First-principles data

DFT (r2SCAN) predicts that an In atom (bonded to 5 O; 2.87 Å from the defect) at an O vacancy (charge 0; the missing O was bonded to 3 In and 1 Zn; nearest metals In at 2.1 Å, In at 2.1 Å, Zn at 2.6 Å, In at 2.9 Å and Zn at 3.7 Å) in a-InGaZnO (In:Ga:Zn = 10:1:1) (remark: such values missed their lab check, which had only other elements; a learned potential made the glass) has a ¹¹⁵In nuclear quadrupole coupling constant (C_Q) of -362 MHz and a ηQ of 0.53.
HSE06 on r²SCAN geometries predicts that an In atom (bonded to 5 O; to 6 O without the defect; 2.17 Å from the defect) at an O vacancy (charge +2; the missing O was bonded to 1 In and 3 Zn; nearest metals Zn at 2.2 Å, In at 2.2 Å, Zn at 2.3 Å, Zn at 2.3 Å and In at 2.8 Å) in a-InGaZnO (In:Ga:Zn = 5:1:3) (remark: such values missed their lab check, which had only other elements; a learned potential made the glass) has a ¹¹⁵In nuclear quadrupole coupling constant (C_Q) of 165 MHz.
HSE06 on r²SCAN geometries gives an In atom (bonded to 5 O at 2.07 to 2.32 Å) in amorphous ternary oxide containing indium and gallium in a mole ratio of 2 to 1 (pristine, quenched model 5) (remark: such values missed their lab check, which had only other elements; a learned potential made the glass) a ¹¹⁵In nuclear quadrupole coupling constant (C_Q) of 150 MHz.
HSE06 on r²SCAN geometries gives an In atom (bonded to 5 O; 2.76 Å from the defect) at interstitial H (charge -1; as a hydroxyl; nearest metals Zn at 2.6 Å, Zn at 2.6 Å, In at 2.6 Å, In at 2.8 Å and In at 2.8 Å) in a-InGaZnO (In:Ga:Zn = 2:1:3) (remark: such values missed their lab check, which had only other elements; a learned potential made the glass; it may ionize in a larger cell; metals trap two of the electrons, and in HSE06 such forms are almost never as stable as charge +1; includes a lasting rearrangement of the glass) a ¹¹⁵In nuclear quadrupole coupling constant (C_Q) of -181 MHz.
LAK on r²SCAN geometries gives an In atom (bonded to 6 O and 1 H; to 5 O without the defect; 2.30 Å from the defect) at interstitial H (charge -1; as H on metal; nearest metals Ga at 1.5 Å, In at 2.3 Å, Ga at 2.3 Å, Ga at 3.5 Å and Ga at 3.5 Å) in amorphous ternary oxide containing indium and gallium in a mole ratio of 1 to 5 (remark: such values missed their lab check, which had only other elements; a learned potential made the glass; usually not the lowest form at this charge; includes a lasting rearrangement of the glass) a ¹¹⁵In nuclear quadrupole coupling constant (C_Q) of 335 MHz.
LAK on r²SCAN geometries predicts that an In atom (bonded to 4 O and 1 H; to 6 O without the defect; 1.91 Å from the defect) at an O vacancy holding one H (charge +1; as H on metal; the missing O was bonded to 4 In; nearest metals In at 2.0 Å, In at 2.3 Å, In at 2.5 Å, In at 2.9 Å and Zn at 3.4 Å) in amorphous ternary oxide containing indium and zinc in a mole ratio of 5 to 1 (remark: such values missed their lab check, which had only other elements; a learned potential made the glass) has a ¹¹⁵In nuclear quadrupole coupling constant (C_Q) of 138 MHz.
DFT (r2SCAN) predicts that an In atom (bonded to 5 O at 2.09 to 2.20 Å) in amorphous In-Ga oxide (In:Ga = 3:1) (defect-free, quenched sample 8) (remark: such values missed their lab check, which had only other elements; a learned potential made the glass) has a ¹¹⁵In nuclear quadrupole coupling constant (C_Q) of -164 MHz and a ηQ of 0.73.
HSE06 on r²SCAN geometries gives an In atom (bonded to 5 O at 2.05 to 2.20 Å) in a-InGaZnO (In:Ga:Zn = 3:2:1) (pristine, quenched model 5) (remark: such values missed their lab check, which had only other elements; a learned potential made the glass) a ¹¹⁵In nuclear quadrupole coupling constant (C_Q) of 303 MHz.
LAK on r²SCAN geometries gives an In atom (bonded to 6 O; 3.88 Å from the defect) at an O vacancy holding one H (charge +1; as H on metal; the missing O was bonded to 4 In; nearest metals In at 2.0 Å, In at 2.1 Å, In at 2.2 Å, In at 2.9 Å and In at 3.5 Å) in a-In2O3 (remark: such values missed their lab check, which had only other elements; a learned potential made the glass) a ¹¹⁵In nuclear quadrupole coupling constant (C_Q) of -184 MHz.
HSE06 on r²SCAN geometries predicts that an In atom (bonded to 6 O; 3.78 Å from the defect) at an O vacancy with one H 2.6 Å away (charge -1; as H on metal; the missing O was bonded to 3 In; the metals nearest to the vacant site are In at 1.7 Å, In at 1.8 Å, In at 2.3 Å, In at 3.1 Å and Ga at 3.4 Å) in amorphous In-Ga-Zn oxide (In:Ga:Zn = 2:1:1) (remark: such values missed their lab check, which had only other elements; a learned potential made the glass; it may ionize in a larger cell; metals trap two of the electrons, and in HSE06 such forms are almost never as stable as charge +1) has a ¹¹⁵In nuclear quadrupole coupling constant (C_Q) of 111 MHz.
LAK on r²SCAN geometries predicts that an In atom (bonded to 5 O; to 6 O without the defect; 2.55 Å from the defect) at an O vacancy (charge +2; the missing O was bonded to 3 In and 2 Zn; nearest metals In at 2.3 Å, Zn at 2.5 Å, In at 2.5 Å, Zn at 2.5 Å and In at 2.6 Å) in a-InGaZnO (In:Ga:Zn = 4:1:1) (remark: such values missed their lab check, which had only other elements; a learned potential made the glass; includes a lasting rearrangement of the glass) has a ¹¹⁵In nuclear quadrupole coupling constant (C_Q) of 213 MHz.
DFT (r2SCAN) gives an In atom (bonded to 5 O; 2.57 Å from the defect) at interstitial H (charge -1; as H on metal; nearest metals In at 1.8 Å, Zn at 1.9 Å, Ga at 2.3 Å, In at 2.6 Å and In at 3.5 Å) in a-InGaZnO (In:Ga:Zn = 2:3:1) (remark: such values missed their lab check, which had only other elements; a learned potential made the glass; usually not the lowest form at this charge; includes a lasting rearrangement of the glass) a ¹¹⁵In nuclear quadrupole coupling constant (C_Q) of 170 MHz and a ηQ of 0.48.